Computed values

With HSE06 on r2SCAN geometries, we obtain for a Ga atom (bonded to 4 O; 3.42 Å from the defect) (the higher in coupling of 2 such) at interstitial H (charge +1; as a hydroxyl; nearest metals Ga at 2.3 Å, Zn at 2.6 Å, Zn at 2.7 Å, Ga at 2.9 Å and In at 3.1 Å) in InGaZnO4 (amorphous, low density, 5.53 g/cm³) (remark: such values missed their lab check; a learned potential made the glass) a C_Q(⁷¹Ga) of 23.0 MHz.
Calculations on P21/c Hf0.5Zr0.5O2 with 3.12% of the cations replaced by Zn, charge-balanced by O vacancies at 1.56% site concentration (stress-free, Zr16Hf15ZnO63 SQS supercell, one configuration) with hybrid DFT (HSE06) (remark: not checked against measurements) yield an orientationally averaged ε∞ of 4.35.